First-principles data

At the r2SCAN level, BiScO$_4$ [P2/c] shows a total magnetic moment per atom of 0.0 μB per atom. According to r2SCAN, LiCaAlN$_2$ [P2$_1$/c] has a total magnetic moment per atom of 0.0 μB per atom. At the r2SCAN level, Ti$_3$MoC$_4$ [Pm$\bar{3}$m] shows a total magnetic moment per atom of 0.0 μB per atom. At the r2SCAN+rVV10 level, Li$_2$PtH$_4$ [P4/mmm] shows a total magnetic moment per atom of 0.0 μB per atom. At the r2SCAN+rVV10 level, Li$_5$Al$_7$H$_4$ [R$\bar{3}$m] shows a total magnetic moment per atom of 0.0 μB per atom. At the r2SCAN+rVV10 level, Rb$_2$ZnGeSe$_4$ [P2$_1$] shows a total magnetic moment per atom of 0.0 μB per atom. At the r2SCAN level, NaSbSe2 [Fd-3m] shows a total magnetic moment per atom of 0.0 μB per atom. At the r2SCAN+rVV10 level, LaI [R-3m] shows a total magnetic moment per atom of 0.0 μB per atom. According to r2SCAN, La$_5$Pb$_3$C [P6$_3$/mcm] has a total magnetic moment per atom of 0.1 μB per atom. According to r2SCAN, YbTiN$_2$ [R$\bar{3}$m] has a total magnetic moment per atom of 0.0 μB per atom. At the r2SCAN+D4 level, Ge2As2Te5 [P-3m1] shows a total magnetic moment per atom of 0.0 μB per atom. At the r2SCAN level, TeS2 [P-3m1] shows a total magnetic moment per atom of 0.0 μB per atom. According to r2SCAN+rVV10, K$_2$BaSrAs$_2$ [R3m] has a total magnetic moment per atom of 0.0 μB per atom. At the r2SCAN+rVV10 level, LuOI [R$\bar{3}$m] shows a total magnetic moment per atom of 0.0 μB per atom. At the r2SCAN level, Nb$_2$Os [I4/mmm] shows a total magnetic moment per atom of 0.0 μB per atom. At the LDA level, chalcopyrite CdSnP$_2$ [I$\bar{4}$2d] shows a total magnetic moment per atom of 0.0 μB per atom.